We ran HSE06 on K2NiF4-type dicalcium silicate and found that its calculated maximum gap around the Fermi energy is 6.147 eV and its calculated energy gap between occupied and unoccupied states is 6.147 eV.

When the neutral As self-interstitial (As_i) in Ga6NP2As3 (space group C2, monoclinic) (simulation box of 36 atoms) is calculated with Hartree-Fock, the calculated maximum gap around the Fermi energy is 5.667 eV and the calculated energy gap between occupied and unoccupied states is 5.667 eV.